DFT results

crystal, case, method, remark, result
the aqueous cleavage of the Si-O bond of Si(CH2SiH3)(OH)2-OSiH3 (a cluster model of a low-k film or a silane's monolayer) by HF, "3 further explicit waters, etchant at 1 mol/L, associative path", ωB97M-V/C-PCM//B3LYP-D4, this method missed its lab check, "ΔGRC relative to isolated reactants (T = 25 °C) 24.4 kJ/mol; free energy of TS1 with respect to the isolated reactants at 25 °C (Si–F formation with 2 H transfers) 73.7 kJ/mol; G_rel of the 1st intermediate (adduct, T = 25 °C, referenced to separated reactants) 69.0 kJ/mol; free energy of intermediate 2 (an adduct) with respect to the isolated reactants at 25 °C 43.3 kJ/mol; ΔG of the product complex vs. separated reactants (25 °C) 12.3 kJ/mol"
"dissociative electron ionisation of an isolated NiHF molecule giving neutral NiF, H⁺ and 2 outgoing electrons", -, PBE0-D3(BJ)//ωB97X-D3(BJ), not checked against measurements, thermodynamic threshold (T = 0 K) 16.45 eV